First-principles data

Within GGA-PBE, Mg4As2O9 (P-3) (at 8 GPa) is found to have an a-axis lattice constant of 5.002 Å, a lattice parameter c of 13.38 Å, a density of 4.478 g/cc, an average nearest-neighbor distance ⟨d_NN⟩ of 1.874 Å, a min. As–1NN distance of 1.766 Å and a maximum distance from As to its first-shell neighbors of 1.926 Å.

AlBN2 (P-3m1) (under an applied pressure of 0.5 GPa) was studied in PBE+D3(BJ), where its a-axis lattice constant equals 2.866 Å, its lattice parameter c equals 13.48 Å, its density equals 2.280 g/cc, its average nearest-neighbor distance ⟨d_NN⟩ equals 1.655 Å, its min. Al–1NN distance equals 1.655 Å and its maximum distance from Al to its first-shell neighbors equals 1.655 Å.

Within r²SCAN, Sn4SSe2Te (Pmmm) is found to have an a-axis lattice constant of 4.267 Å, a b of 6.095 Å, a lattice parameter c of 8.521 Å, a density of 5.937 g/cc, an average nearest-neighbor distance ⟨d_NN⟩ of 2.971 Å and a min. S–1NN distance of 2.893 Å.

Within GGA-PBEsol, the tungsten molybdenum nitride WMo7N8 (P-6m2) (uniaxially strained by -1% along [1-100]) is found to have an a-axis lattice constant of 2.814 Å, a lattice parameter c of 22.68 Å, a density of 10.26 g/cc, an average nearest-neighbor distance ⟨d_NN⟩ of 2.136 Å, a min. Mo–1NN distance of 2.121 Å and a maximum distance from Mo to its first-shell neighbors of 2.226 Å.

Within r²SCAN, Ge2HfTiO6 (I4mm) is found to have an a-axis lattice constant of 5.415 Å, a lattice parameter c of 9.022 Å, a density of 5.871 g/cc and an average nearest-neighbor distance ⟨d_NN⟩ of 1.948 Å.

Within r²SCAN, the chromium molybdenum oxide CrMoO6 (P4/mbm) is found to have an a-axis lattice constant of 5.133 Å, a lattice parameter c of 7.387 Å, a density of 4.162 g/cc and an average nearest-neighbor distance ⟨d_NN⟩ of 1.839 Å.

Ti4CN (I-4m2) was studied in GGA-PBEsol, where its a-axis lattice constant equals 4.163 Å, its lattice parameter c equals 8.810 Å, its density equals 4.731 g/cc and its average nearest-neighbor distance ⟨d_NN⟩ equals 2.059 Å.

A free-standing 2D crystal of Mn4Se3Te was studied in GGA-PBEsol, where its a-axis lattice constant equals 3.630 Å, its b equals 6.998 Å, its average nearest-neighbor distance ⟨d_NN⟩ equals 2.365 Å, its thickness t measured between outermost atomic centres equals 3.326 Å, its min. Se–1NN distance equals 2.335 Å and its maximum distance from Se to its first-shell neighbors equals 2.365 Å.

Within GGA-PBE, the lead hafnium tin oxide Pb3HfSn2O9 (P4/mmm) (under an applied pressure of 2.5 GPa) is found to have an a-axis lattice constant of 4.122 Å, a lattice parameter c of 12.29 Å, a density of 9.397 g/cc, an average nearest-neighbor distance ⟨d_NN⟩ of 2.221 Å, a min. Sn–1NN distance of 2.037 Å and a maximum distance from Sn to its first-shell neighbors of 2.061 Å.

the silver platinum vanadium oxide Ag2PtV3O8 (Cmc21) was studied in PBE+U, where its a-axis lattice constant equals 6.143 Å, its b equals 10.87 Å and its lattice parameter c equals 10.05 Å.

Within PBE+D3(BJ), Bi4O4Cl3Br (Amm2) (-3% biaxial strain parallel to (001)) is found to have an a-axis lattice constant of 3.796 Å, a b of 7.592 Å, a lattice parameter c of 15.80 Å, a density of 7.921 g/cc, an average nearest-neighbor distance ⟨d_NN⟩ of 2.551 Å and a min. Cl–1NN distance of 3.007 Å.

When ZrAl3 (I4/mmm) is measured, a = 4.007, c = 17.286 Å (D0_23) and the density is 4.1 g/cm³ (tetragonal). Within GGA-PBEsol, D023 zirconium trialuminide (I4/mmm) is found to have an a-axis lattice constant of 3.985 Å, a lattice parameter c of 17.18 Å, a density of 4.192 g/cc, an average nearest-neighbor distance ⟨d_NN⟩ of 2.819 Å, a min. Al–1NN distance of 2.818 Å and a maximum distance from Al to its first-shell neighbors of 3.009 Å.

Within GGA-PBE, NiCo2SiGe (P-6m2) (-1.5% biaxial strain parallel to (0001)) is found to have an a-axis lattice constant of 3.733 Å, a lattice parameter c of 5.032 Å, a density of 7.583 g/cc, an average nearest-neighbor distance ⟨d_NN⟩ of 2.351 Å, a min. Ge–1NN distance of 2.486 Å and a maximum distance from Ge to its first-shell neighbors of 2.516 Å.

Within GGA-PBEsol, SnSiO4 (Cmmm) (-2% biaxial strain parallel to (001)) is found to have an a-axis lattice constant of 6.149 Å, a b of 6.306 Å, a lattice parameter c of 3.000 Å, a density of 6.018 g/cc, an average nearest-neighbor distance ⟨d_NN⟩ of 1.823 Å and a min. Si–1NN distance of 1.726 Å.

Within r²SCAN, InGaSeTe (Ima2) (-2.4% biaxial strain parallel to (001)) is found to have an a-axis lattice constant of 6.778 Å, a b of 7.800 Å, a lattice parameter c of 8.641 Å, a density of 5.686 g/cc, an average nearest-neighbor distance ⟨d_NN⟩ of 2.800 Å and a min. Te–1NN distance of 2.819 Å.

the tin silicide SnSi9 (I-4) was studied in r²SCAN, where its a-axis lattice constant equals 8.762 Å, its lattice parameter c equals 5.549 Å, its density equals 2.896 g/cc and its average nearest-neighbor distance ⟨d_NN⟩ equals 2.377 Å.

the Fe-Co-Mn compound Fe3Co2Mn (P-3m1) (+1.5% biaxial strain parallel to (0001)) was studied in GGA-PBEsol, where its a-axis lattice constant equals 4.013 Å, its lattice parameter c equals 4.798 Å, its density equals 8.445 g/cc, its average nearest-neighbor distance ⟨d_NN⟩ equals 2.396 Å, its min. Co–1NN distance equals 2.395 Å and its maximum distance from Co to its first-shell neighbors equals 2.452 Å.

Within GGA-PBEsol, the copper magnesium cadmium antimonide Cu3Mg2CdSb4 (P-42m) (under an applied pressure of 6 GPa) is found to have an a-axis lattice constant of 5.806 Å, a lattice parameter c of 6.552 Å, a density of 6.306 g/cc, an average nearest-neighbor distance ⟨d_NN⟩ of 2.602 Å, a min. Sb–1NN distance of 2.509 Å and a maximum distance from Sb to its first-shell neighbors of 2.819 Å.

Within PBE+D3(BJ), SbVSe4 (P-6m2) (+2% biaxial strain parallel to (11-20)) is found to have an a-axis lattice constant of 3.513 Å, a lattice parameter c of 13.08 Å, a density of 5.888 g/cc, an average nearest-neighbor distance ⟨d_NN⟩ of 2.655 Å, a min. V–1NN distance of 2.536 Å and a maximum distance from V to its first-shell neighbors of 2.558 Å.

the gallium aluminum nitride Ga2AlN3 (Cm) (uniaxially strained by +1.5% along [100]) was studied in GGA-PBEsol, where its a-axis lattice constant equals 11.79 Å, its b equals 3.150 Å, its lattice parameter c equals 7.460 Å, its density equals 5.176 g/cc, its average nearest-neighbor distance ⟨d_NN⟩ equals 1.920 Å and its min. Ga–1NN distance equals 1.934 Å.

Within r²SCAN, Pt4SiPb3 (Pm) (remark: doubtful) is found to have an a-axis lattice constant of 6.737 Å, a b of 3.667 Å and a lattice angle β of the conventional cell of 95.38 °.

the Mo-Ni-Sn compound MoNi2Sn (Fm-3m) was studied in GGA-PBEsol, where its a-axis lattice constant equals 6.052 Å, its density equals 9.948 g/cc, its average nearest-neighbor distance ⟨d_NN⟩ equals 2.621 Å, its min. Ni–1NN distance equals 2.621 Å and its maximum distance from Ni to its first-shell neighbors equals 2.621 Å.

Within GGA-PBEsol, In2AlAsSb2 (F222) (-1.5% biaxial strain parallel to (001)) is found to have an a-axis lattice constant of 3.032 Å, a b of 7.730 Å, a lattice parameter c of 24.11 Å, a density of 6.759 g/cc, an average nearest-neighbor distance ⟨d_NN⟩ of 2.801 Å and a min. Al–1NN distance of 2.783 Å.

Within GGA-PBE, Ge4Si (I-4m2) is found to have an a-axis lattice constant of 4.026 Å, a lattice parameter c of 28.44 Å, a density of 4.591 g/cc and an average nearest-neighbor distance ⟨d_NN⟩ of 2.459 Å.